| Compound | Symmetry | Theory | Magnetic moment per atom [μB/atom] |
|---|---|---|---|
| AgTe3 | Im-3m | r2SCAN+rVV10 | 0.00 |
| TaNS | P213 | HSE06 | 0.00 |